* Zr2MoN2 in P4/nmm: r²SCAN shear modulus 150 GPa, Young's modulus E 379 GPa
* hexagonal PbLuBi3Si3O13 in P63, #173: r²SCAN magnetic moment 0.00 μB per atom